Calculated properties

According to a mean-field microkinetic model on optB88-vdW//rev-vdW-DF2 (worse than guessing on published processes), thermal ALD of Pt on Pt(111) from Pt(CH2CHCH2)2, then O2, then CH3OH (doses: 10 Pa for 2 s then 100 Pa for 10 s then 100 Pa for 10 s, with 5 s purges) (remark: this model missed its lab check; depends on steps whose barriers are unknown; the precursor already loosens a ligand as it lands; the model has no sink for the precursor's carbon, so any that stays limits growth; unlimited, CVD-like growth from an endless supply of gas, with solid C favoured) has a net GPC (Pt, 100 °C) of 72 atoms/nm², a net GPC (Pt, 200 °C) of 18000 atoms/nm², a net GPC (Pt, 300 °C) of 13 atoms/nm² and a net GPC (Pt, 400 °C) of 78 atoms/nm².